Simulation summary

Calculations on a single Nb atom adsorbed on Zr(0001) with transition-state theory on RPBE with PBEsol's prefactor (remark: the same calculation in r2SCAN+rVV10 missed its lab check on barriers; probably depends on the cell's size; the program warned about an electronic state; the slab's magnetism may be an artefact; the prefactor is assumed, and may be tenfold off) yield a rate per path of exchange with a surface atom (25 °C) of 0.21 s⁻¹, a rate per path of exchange with a surface atom (100 °C) of 75 s⁻¹, a rate per path of exchange with a surface atom (250 °C) of 63000 s⁻¹ and a rate per path of exchange with a surface atom (400 °C) of 2.6e+06 s⁻¹.